Computed values

Calculations on initially bare AlN(10-10), after adsorbing 4.3 HBr per nm² (0.93 nm² cell) with r2SCAN+rVV10 yield a valence band edge of the top half of the slab, referenced to the vacuum level of -7.28 eV and a lowest unoccupied eigenvalue of the upper half of the slab, aligned to the vacuum level of -3.09 eV.
Calculations on α-cristobalite SiO2(101) with 4.9 F per nm², after replacing 1.8 O per nm² by 2 F each (1.63 nm² cell) with r2SCAN+rVV10 yield a valence band edge of the top half of the slab, referenced to the vacuum level of -9.54 eV and a lowest unoccupied eigenvalue of the upper half of the slab, aligned to the vacuum level of -2.35 eV.